Compound & Space group & Functional & Result \\
\hline
N1 Nb1 Sn1 Ti2 & No. 63 & r²SCAN & shear modulus 52.9 GPa; Young's modulus of elasticity 143 GPa; lateral contraction ratio ν 0.35; mass density 7.00 g/cc; bulk modulus 154 GPa; elastic anisotropy index Aᵁ 0.98 \\
Br4 Rb1 Tl3 & No. 65 & r2SCAN+rVV10 & electron band mass 0.38 m_0 \\
Sc5 Se4 Zn1 & No. 87 & r²SCAN & bare plasma frequency ω$_{pl}$ 2.61 eV; √⟨v_F²⟩ 3.99 ×10⁵ m/s; resistivity–mean free path product (ρλ) 30.4 ×10⁻¹⁶ Ω m²; ħω_p,min 2.51 eV; largest principal plasma frequency 2.80 eV; electrical resistivity times electron mean free path (ρ·λ) for transport along the best axis 24.7 ×10⁻¹⁶ Ω m² \\
Ge1 S3 Se2 Y6 & No. 12 & r²SCAN & unscreened Drude plasma energy 4.24 eV; smallest principal value of unscreened ħω_p 4.18 eV; lowest plasmon energy ħω_pl 1.88 eV; transparency window width above the plasmon energy 0.00 eV; fraction of incident sunlight absorbed by an opaque specimen 47 %; VLT (10 nm film) 64 % \\
Ba3Pt2Zn4 & C2/m & r²SCAN & imaginary part of the dielectric constant due to interband transitions at 0.5 eV 54; imaginary part of the dielectric constant due to interband transitions at 0.75 eV 29; imaginary part of the dielectric constant due to interband transitions at 1 eV 23; imaginary part of the dielectric constant due to interband transitions at 1.25 eV 22; imaginary part of the dielectric constant due to interband transitions at 1.5 eV 16; imaginary part of the dielectric constant due to interband transitions at 2 eV 11 \\
C1 Ir1 V2 & No. 160 & r²SCAN & (ρλ)_max (worst transport axis) 22.4 ×10⁻¹⁶ Ω m² \\
O8 Sn1 Ta1 V2 & No. 65 & r2SCAN+U & absorption cross section per unit volume of a small sphere in water from 400 to 700 nm 3.7 μm²/μm³; absorption cross section per unit volume of a small sphere in water from 700 to 1350 nm 1.1 μm²/μm³ \\
Mg2 Mn1 N4 Nb1 & No. 10 & r²SCAN & EFG tensor eigenvalue V$_{zz}$ for Mn 2.95 ×10²¹ V/m²; electric field gradient asymmetry η at the manganese nucleus 0.20; magnitude of the Mn quadrupole coupling constant 23.5 MHz; highest-frequency Mn NQR line 7.00 MHz; EFG tensor eigenvalue V$_{zz}$ for Nb -9.35 ×10²¹ V/m²; electric field gradient asymmetry η at the niobium nucleus 0.20 \\
ZrP2Se6 & P42/m & r2SCAN+rVV10 & mean Zr Bader volume 13.9 Å³; mean P Bader volume 14.4 Å³; mean Se Bader volume 32.7 Å³ \\
Cl8 Fr3 Pu2 & No. 2 & r2SCAN+U & net magnetization 0.85 Bohr magnetons per atom \\
In3 N2 Zr7 & No. 65 & r²SCAN & real relative permittivity (n² − k²) at 633 nm 8.2; optical dielectric constant (imaginary part, 633 nm) 21 \\
C$_{14}$H$_{11}$KO$_4$ & No. 15 & r2SCAN+rVV10 & average Bader charge of K 0.90 e; average Bader charge of H 0.11 e; average Bader charge of C 0.21 e; average Bader charge of O -1.28 e \\